N1 Sc3 in R-3c, #167, biaxially strained by -1% in the (10-10) plane / r2SCAN meta-GGA / lattice parameter c 15.56 Å / calculated density 3.434 g/cm^3 / mean nearest-neighbour distance 2.237 Å / minimum first-shell coordination distance d_min of N 2.231 Å / longest N–neighbour distance in the first coordination sphere 2.254 Å / out-of-plane strain normal to (10-10) 0.748 %
Au1 Ni2 Sn4 in R-3m, #166, biaxially strained by +2.4% in the (11-20) plane / r2SCAN meta-GGA / lattice parameter c 27.25 Å / calculated density 9.243 g/cm^3 / mean nearest-neighbour distance 2.653 Å / minimum first-shell coordination distance d_min of Au 2.710 Å / longest Au–neighbour distance in the first coordination sphere 2.903 Å / out-of-plane strain normal to (11-20) -2.135 %
C2 Ta1 V2 in R-3m, #166, biaxially strained by +0.8% in the (11-20) plane / r2SCAN meta-GGA / lattice parameter c 21.21 Å / calculated density 9.073 g/cm^3 / mean nearest-neighbour distance 2.067 Å / minimum first-shell coordination distance d_min of V 2.027 Å / longest V–neighbour distance in the first coordination sphere 2.039 Å / out-of-plane strain normal to (11-20) -0.419 %
Cs1 Hg4 K1 Na2 P4 in I4mm, #107 / r2SCAN meta-GGA (remark: doubtful) / lattice parameter c 16.45 Å
Cu5Al4 in I4/mmm, -1% uniaxial strain along [100] / r2SCAN meta-GGA / lattice parameter c 3.757 Å / calculated density 6.118 g/cm^3 / mean nearest-neighbour distance 2.535 Å / minimum first-shell coordination distance d_min of Cu 2.491 Å / longest Cu–neighbour distance in the first coordination sphere 2.641 Å / average Poisson strain 0.367 %
CrCo2PdN in P4/mmm, +1.6% uniaxial strain along [001] / r2SCAN meta-GGA (remark: doubtful: two programs disagree under PBEsol) / lattice parameter c 3.998 Å / minimum first-shell coordination distance d_min of Cr 1.999 Å / longest Cr–neighbour distance in the first coordination sphere 1.999 Å
bismuth-I, biaxially strained by -2% in the (10-10) plane / r2SCAN meta-GGA / lattice parameter c 12.11 Å / calculated density 9.695 g/cm^3 / mean nearest-neighbour distance 3.057 Å / minimum first-shell coordination distance d_min of Bi 3.057 Å / longest Bi–neighbour distance in the first coordination sphere 3.580 Å / out-of-plane strain normal to (10-10) 1.627 %; vs experiment: unstrained Bi (trigonal, R-3m): a = 4.546, c = 11.862 Å, density = 9.75 g/cm³ (298 K)
germanium disulfide in I-42d, #122, biaxially strained by +2% in the (100) plane / HSE06 hybrid DFT / lattice parameter c 9.193 Å / calculated density 2.977 g/cm^3 / mean nearest-neighbour distance 2.231 Å / minimum first-shell coordination distance d_min of Ge 2.229 Å / longest Ge–neighbour distance in the first coordination sphere 2.235 Å; vs experiment: unstrained GeS2 (II, I-42d): a = 5.48, c = 9.14 Å; unstrained GeS2 (orthorhombic, Fdd2): density = 3.01 g/cm³